[r2SCAN] hexagonal Ta₂N (P3̄1m), Pb dopant on a Ta site (Pb(Ta)), site fraction 1/18: unit cell dimension a = 5.345 angstrom, lattice constant c = 4.936 angstrom, average distance from the dopant site to its 3 nearest neighbors = 2.447 angstrom, per-atom volume change ΔV/V0 = 2.209 %
[HSE06] Nb₂NiSi₂ (C2/m): bulk elastic modulus = 220 GPa
[HISS] KCuF3 (Pm-3m): N(E) within ~0.4 eV of EF = 0.272 states/eV per atom
[PBEsol] Hf₂C (Fd3̄m), (001)-oriented surface, 13.8 Å thick film: workfunction = 3.72 eV
[r2SCAN] Na2Li2CaBi2 (R-3m), Sn substituting for Bi, 1 in 8: ΔE_sub = 1.33 eV
[r2SCAN] MoPt₅ (Cmmm), (010)-oriented surface, 5.9 Å thick film: workfunction = 5.20 eV
[PBEsol] LaRu (P6₃/mmc): min. optical phonon freq. at Γ (imag. as negative) = 48.28 cm^-1
[WC] Sn₂Te₅ (C2/m), (010)-oriented surface, 4.3 Å thick film: ionization potential (IP) = 4.84 eV
[PBEsol] V₃C (Pmmn), (100)-oriented surface, 8.3 Å thick film: E_surf = 2.90 J m-2
[SevenNet-0 (machine-learned potential)] YScN2 (R3m), neutral N interstitial, 48-atom cell, from the pure elements: ΔEf = 2.28 eV
[HSE06] Rh₃Pt₅ (I4/mmm), Zn dopant on a Pt site (Zn(Pt)) (next to 8 Pt and 4 Rh), dopant: Zn, 20%: N(E) within ~0.4 eV of EF = 0.796 states/eV per atom
[LDA] Ba₄GeTeIBr (P2/m) (remark: doubtful: it includes the strain energy of another functional's geometry): mixing energy relative to Ba₄GeTeI₂ and Ba₄GeTeBr₂ in the P2/m structure = -7.539 meV atom⁻¹